Calculated properties

wurtzite-stannite Cu2CdGeS4 in Pmn21, -0.8% uniaxial strain along [001] / GGA-PBEsol / mh* (harmonic average over directions) 0.327 m₀ / strain energy Es 0.502 meV per atom / longitudinal stress in uniaxial tension (+) or compression (−) -0.957 GPa
WIrCo2 in Cmcm / PET-OMat-S (machine-learned potential) (remark: without LO-TO splitting) / highest phonon wavenumber at q = 0 (without LO–TO splitting) 268 cm⁻¹
Pt₅CuAl₄ in P4/mmm, same cell size and shape as Ni₅CuAl₄ / r²SCAN / mean nearest-neighbour (NN) spacing 2.456 Å / Pt-site bond distance averaged over the first neighbor shell 2.609 Å
TiCuNiGa in F-43m / r²SCAN / crystal density 7.773 g/cc / mean nearest-neighbour (NN) spacing 2.553 Å / lattice constant a 5.896 Å / ⟨dNN⟩ (Cu site, 8-fold coordination) 2.553 Å
YRu12B6 in R-3m / HSE / E_f -0.3 eV/atom
Pd₃Pt₃Al₈ in P2/m / r²SCAN+rVV10 / DOS near EF (about ±0.4 eV) 0.255 states/eV per atom
CoNi₄ in I4/m / MEAM (force field) / B0 194 GPa
PtVGeSi in P4mm / HSE (remark: doubtful: it includes the strain energy of another functional's geometry) / E_f -0.3 eV/atom